Ta2Nb3As5 [C2/m] / MACE-MPA-0 (machine-learned potential) / mean atomic volume 19 Å³ per atom
CdZn₂Te₃ [P6₃mc, hexagonal] / DFT (r2SCAN) (remark: without LO-TO splitting) / highest-frequency Γ mode without LO–TO splitting 196 cm^-1
PtAu [P6̄m2, hexagonal] / EAM (force field) (remark: without LO-TO splitting) / highest-frequency Γ mode without LO–TO splitting 138 cm^-1
SiC₃O₈ [C2, monoclinic] / DFT (PBEsol) / E_f -1.4 eV/atom